Formula & Space group & Functional & Formation energy [eV per atom] \\
\hline
tetragonal CuZr2Si2PSe & P4/nmm, no. 129 & r²SCAN+rVV10 & -0.99 \\
rhombohedral Ni4Ge3P9 & R-3, no. 148 & r²SCAN & -0.29 \\
orthorhombic Ni2ScP2 & Pnma, no. 62 & r²SCAN & -0.97 \\
Ca2Y3Ge3 & P63/mcm & GGA-PBEsol & -0.77 \\